Pm-3m ZrRh3(111) on R-3c IrF3(01-12) by r²SCAN+rVV10 (remark: this method failed a lab check: work of separation) => ideal work of separation 2.24 J/m^2
CdS(10-10) [P6_3mc]/CuInSe2(101) [I-42d] interface by r²SCAN+rVV10 => work of separation W_sep 0.62 J/m^2, shortest interatomic distance across the interface 2.53 angstrom, interface dipole -0.32 eV
LaSn3(110) [Pm-3m]/AlAs(110) [F-43m] interface by r²SCAN+rVV10 (remark: this method failed a lab check: work of separation) => ideal work of separation 0.99 J/m^2
Zr3Al3C5(0001) [P6_3/mmc]/ZrN(100) [Fm-3m] interface by r²SCAN+rVV10 => ideal work of separation 1.85 J/m^2, shortest interatomic distance across the interface 2.15 angstrom, work function of Zr3Al3C5 minus that of ZrN 2.22 eV
Sn(100) on TaN-ended TaN(11−21) (ε-TaN structure) by r²SCAN+rVV10 => ideal work of separation 1.79 J/m^2, work of adhesion (lesser of the work of separation and twice the metal surface energy) 1.19 J/m^2, Young contact angle θY 0 deg, separation between the metal and substrate slabs 2.51 angstrom
Mo-terminated Mo2B(001) covered by Mo(110) by r²SCAN+rVV10 => ideal work of separation 5.65 J/m^2, work of adhesion (lesser of the work of separation and twice the metal surface energy) 5.65 J/m^2, Young contact angle θY 48 deg, separation between the metal and substrate slabs 2.26 angstrom
HfN(100) [Fm-3m]/GaAs(110) [F-43m] interface by r²SCAN+rVV10 (remark: this method failed a lab check: work of separation) => ideal work of separation 1.66 J/m^2
AlInP2(112) [P-4m2] [zincblende (110)]/AgInS2(110) [I-42d] interface, lattice match 2 by r²SCAN+rVV10 => work of separation W_sep 1.55 J/m^2, shortest interatomic distance across the interface 2.28 angstrom, interface dipole -0.20 eV
Fddd Ag2SeO4(001) on R-3 Ba2BiSbO6(10-11) by r²SCAN+rVV10 => ideal work of separation 0.93 J/m^2, shortest interatomic distance across the interface 2.19 angstrom, interface dipole 2.45 eV
MnIr(110) [P4/mmm]/NbSe3(10-1) [P2_1/m] interface by r²SCAN+rVV10 => ideal work of separation 1.66 J/m^2, shortest interatomic distance across the interface 2.32 angstrom, work function of MnIr minus that of NbSe3 0.12 eV
SnSe bilayer by r²SCAN+rVV10 => W_sep 0.501 J/m^2, interlayer shear force constant per unit area 36.8 GPa/nm, vertical gap between the layers' outermost atomic centres 2.771 angstrom
F-43m ZnS(110) on P2/c LuTaO4(010) by r²SCAN+rVV10 => ideal work of separation 0.50 J/m^2, shortest interatomic distance across the interface 2.10 angstrom, interface dipole 0.47 eV
CuAlO2(01−12) covered by Rh(111) by r²SCAN+rVV10 (remark: this method failed a lab check: a work of adhesion's change between two substrates) => ideal work of separation 1.55 J/m^2, work of adhesion (lesser of the work of separation and twice the metal surface energy) 1.55 J/m^2, Young contact angle θY 115 deg
P-6m2 NbN(10-10) on Fm-3m PbS(100) by r²SCAN+rVV10 (remark: this method failed a lab check: work of separation) => ideal work of separation 0.76 J/m^2
F-43m AlAs(110) on P-3m1 HfSe2(0001) by r²SCAN+rVV10 => ideal work of separation 0.22 J/m^2, shortest interatomic distance across the interface 3.39 angstrom, interface dipole -0.06 eV
Pm-3m Fe4N(111) on P63/mmc Tl(0001) by r²SCAN+rVV10 => ideal work of separation 2.02 J/m^2, shortest interatomic distance across the interface 2.70 angstrom, work function of Fe4N minus that of Tl 1.06 eV